First-principles data

We ran HSE06//r2SCAN+rVV10 on the (001) surface of monoclinic WO₃, bare at first, then loaded with 5.5 HBr per nm² (periodic surface cell, 1.08 nm² in area) and found that its valence-band maximum (VBM) of the upper half-slab on the absolute vacuum scale is -7.54 eV and its LUMO energy of the top half of the slab with respect to the vacuum level is -5.94 eV.